DFT results

CrPS3 in C2/m
functional: r2SCAN meta-GGA
net magnetic moment μ: 0.58 μB/atom

In2V2O3S3 in C2, spins ferromagnetic
functional: DFT-LDA
net magnetic moment μ: 0.38 μB/atom

PbReSe4 in P3m1, at 0.5 GPa
functional: rev-vdW-DF2
net magnetic moment μ: 0.12 μB/atom

copper aluminum chromium sulfide CuAlCr4S8 in F-43m
functional: DFT-LDA
net magnetic moment μ: 0.85 μB/atom